Calculated properties

Q: What does PBE0-D3(BJ)//ωB97X-D3(BJ) give for Br-atom loss on electron ionization of gaseous OsBr3 (products: OsBr2⁺ + Br + 2 e⁻) (remark: not checked against measurements)?
A: The thermochemical threshold E_th(0 K) is 11.54 eV.

Q: What does B3LYP-D4/C-PCM give for the first intermediate in the aqueous cleavage of the Si-N bond of Si(OH)3-NH2 (a cluster model of silicon nitride) by NH2OH (by its O) (3 further explicit waters, etchant at 1 mol/L, associative path; at this point: adduct)?
A: The interatomic distance r(Si-N) for the bond to the departing group is 1.967 angstrom.

Task: estimate the ωB97M-V//ωB97X-D3(BJ) result for gaseous Zr(OMe)2 (name: dimethoxozirconium) (remark: a ground state's spin is unsure; spin-contaminated).
Answer: lowest-energy spin multiplicity 1

Task: estimate the rev-vdW-DF2//r2SCAN+rVV10 result for an inhibitor layer of butanal (bound by butanal → C4H7O* + ½ H2) on bare W(110) (1.48 nm² cell) (remark: r2SCAN+rVV10 missed its lab check on layers' densities and losses).
Answer: reaction energy per newly adsorbed molecule as the surface density rises from 0 to 0.7 molecules/nm² -2.05 eV, reaction energy per newly adsorbed molecule as the surface density rises from 0.7 to 1.3 molecules/nm² -2.05 eV, reaction energy per newly adsorbed molecule as the surface density rises from 1.3 to 2 molecules/nm² -2.17 eV, reaction energy per newly adsorbed molecule as the surface density rises from 2 to 2.7 molecules/nm² -1.84 eV, reaction energy per newly adsorbed molecule as the surface density rises from 2.7 to 3.4 molecules/nm² -1.48 eV and reaction energy per newly adsorbed molecule as the surface density rises from 3.4 to 4 molecules/nm² -1.66 eV

Q: What does DFT (r2SCAN) give for a Ga atom (bonded to 4 O at 1.82 to 1.85 Å) in amorphous In-Ga-Zn oxide (In:Ga:Zn = 4:2:3) (defect-free, quenched sample 2) (remark: such values missed their lab check; a learned potential made the glass)?
A: The ⁷¹Ga quadrupole coupling constant (C_Q) is 6.6 MHz and the quadrupolar asymmetry is 0.81.

Task: estimate the optB88-vdW//rev-vdW-DF2 result for dissociation of adsorbed Cu(CH3N(CH3)CH2C(CH3)O) into Cu* and CH3N(CH3)CH2C(CH3)O* on Cu(111) (remark: this method puts whole depositions too far uphill).
Answer: ΔE of reaction with adsorbates at infinite separation 0.61 eV

Q: What does harmonic transition-state theory on r2SCAN+rVV10//rev-vdW-DF2 give for the reaction SiFI* → SiI* + F* on Si-terminated ZrSi2(021) (axes c < a < b) (remark: the same calculation in rev-vdW-DF2 missed its lab check on barriers)?
A: The log10 of the rate constant of the forward reaction in s⁻¹ at 200 °C is 4.9, the log10 of the rate constant of the forward reaction in s⁻¹ at 300 °C is 6.3, the log10 of the rate constant of the forward reaction in s⁻¹ at 400 °C is 7.2 and the log10 of the backward rate constant in site⁻¹ s⁻¹ at 300 °C and unit coverages is 2.9.

Task: estimate the r2SCAN+rVV10 result for single W adatom on a free-standing pristine InSe monolayer (at the energy maximum along the penetration reaction coordinate).
Answer: sheet deformation energy 0.28 eV

Task: estimate the DFT (r2SCAN) result for an O atom (bonded to 2 Ga and 1 Zn; 2.78 Å from the defect) at interstitial H (charge +1; as a hydroxyl; nearest metals Ga at 2.4 Å, Zn at 2.5 Å, Ga at 3.2 Å, In at 3.3 Å and In at 3.6 Å) in In-Ga-Zn oxide (amorphous, 1:1:2 metal atomic ratio) (remark: not checked against measurements; a learned potential made the glass; without the cell's charged background, about 0.2 eV higher per unit of positive charge; with the core hole its sign may differ).
Answer: initial-state O 1s core-level binding energy shift relative to the O average in the defect-free film 0.24 eV and O 1s binding energy shift without final-state effects, relative to the same atom in the absence of the defect 0.09 eV

Task: estimate the PBEsol ΔSCF on r2SCAN geometries result for O at an interstitial site paired with an O substitutional on C in 4H-SiC (4H polytype, charge 0, on the C site with 4 Si at 1.89 Å, atom: O with 2 Si at 1.62 Å, part of the defect, the lower in binding energy of 2 such) (remark: such values missed their lab check).
Answer: O 1s BE shift referenced to the oxygen-on-carbon defect with charge +2 -3.11 eV

Task: estimate the DFT (r2SCAN) result for wurtzite GaN alloyed with Er at 41.7% of the cation sites (σ = 0, Ga28Er20N48 SQS (one configuration), lowest path found for P reversal of 48 f.u., no constraint on the path) (remark: not checked against measurements).
Answer: polarisation switching barrier 52.2 meV per formula unit

Q: What does DFT (r2SCAN) give for Cu-doped Σ7 (321)[-111] symmetric tilt grain boundary in fcc Al (substitutional at an Al site 2.0 Å from the GB plane, one solute per 1.19 nm²) (remark: this method missed its lab check)?
A: The E_seg relative to a substitutional site in bulk Al (negative if bound) is -0.12 eV.

Task: estimate the DFT (r2SCAN) result for an In atom (bonded to 6 O; 3.90 Å from the defect) at an O vacancy holding one H (charge +1; as H on metal; the missing O was bonded to 1 In and 2 Zn; nearest metals Zn at 1.9 Å, In at 2.0 Å, Zn at 2.0 Å, In at 3.2 Å and Zn at 3.3 Å) in amorphous In-Zn oxide (In:Zn = 1:2) (remark: not checked against measurements; a learned potential made the glass; without the cell's charged background, about 0.2 eV higher per unit of positive charge; with the core hole its sign may differ).
Answer: initial-state In 1s core-level binding energy shift relative to the In average in the defect-free film -0.14 eV and In 1s binding energy shift without final-state effects, relative to the same atom in the absence of the defect 0.02 eV

Task: estimate the r2SCAN-D4//ωB97X-D3(BJ) result for the gas-phase dissociative electron attachment e⁻ + InH(NMe3) → In(NMe3) + H⁻ (remark: not checked against measurements).
Answer: thermochemical threshold E_th(0 K) 1.87 eV

Q: What does rev-vdW-DF2 give for Ta(CH3)3Cl(ads) → Ta(CH3)3(ads) + Cl(ads) on ε-TaN(10-11) (N termination)?
A: The r(Ta···Cl) of the scissile bond in the transition structure is 3.25 angstrom, the abs(ν_imag) at the TS, rigid slab is 60 cm^-1, the net Bader charge of the adsorbate at the transition state is -0.24 e and the change in forward activation energy on including zero-point energy is 0.00 eV.

Task: estimate the harmonic transition-state theory on optB88-vdW//rev-vdW-DF2 result for Co(CO)(NO)* dissociation into Co(CO)* and NO* on Co(0001) (remark: the same calculation in rev-vdW-DF2 missed its lab check on barriers).
Answer: log10 of the backward rate constant in site⁻¹ s⁻¹ at 300 °C and unit coverages 11.2